Computed values

With DFT-r2SCAN, we obtain for the (0001) surface of Ta6CN2 (P-31m) (ending in half a plane of N over 3 Ta) a surface energy γ of 2.93 J/m². With DFT-r2SCAN, we obtain for the Ir2Gd5 (110) surface (C2/c) (outermost layer Gd, subsurface Ir) a half the trace of the surface stress tensor (tensile positive) of 0.8 N/m.